* Nb6Zn7 [R-3m], -3% biaxial strain in the (0001) plane: SevenNet-0 (machine-learned potential) volume 15.5 Å³/atom
* Li2InPb [Fm-3m, #225]: GGA-PBE volume 21.4 Å³/atom
* CoNi2Si [Fm-3m, #225]: SevenNet-l3i5 (machine-learned potential) volume 10.5 Å³/atom
* ZrNb4CrN6 [P3m1, #156]: PET-OMat-S (machine-learned potential) volume 10.8 Å³/atom
* TbFe5Sn [Pnma, #62]: GGA-PBE volume 15.2 Å³/atom
* CaAgCoF6 [P-31c]: PBE+U volume 14.6 Å³/atom
* SnSiC2 [R3m, #160]: RPBE+D3 volume 13.3 Å³/atom
* KScZr2O6 [I-42m, #121]: SevenNet-0 (machine-learned potential) volume 13.2 Å³/atom